Task: estimate the r²SCAN result for Cu (fcc) sigma-7 (321)[-111] symmetric tilt grain boundary with In solute (solute coverage of one atom per 0.96 nm²) (remark: not checked against measurements).
Answer: ΔE_seg,FS from substitutional bulk Cu, minimum-energy site on either fracture surface, negative if bound -1.33 eV